Simulation summary

Within HSE06, vanadium replacing Nb (site 2 of 3) in monoclinic Nb3WS8 in Cm (sublattice concentration 1/9) is found to have a DOS within ~0.4 eV of E_F of 0.183 states/eV per atom, a spin polarization around the Fermi energy of -76.72 % and a maximum site-projected spin moment of 1.653 Bohr magnetons.